Calculated properties

diamond cubic Si (Fd-3m), Ni on Si's site, charge -2, spin 1, about C3v symmetry, nucleus: Si with 4 Si at 2.36 to 2.37 Å, 3.8 Å from the atom with the most spin, mean of 6 alike by PBEsol on HSE06 geometries → net unpaired spin inside the atomic Voronoi polyhedron 0.040 electrons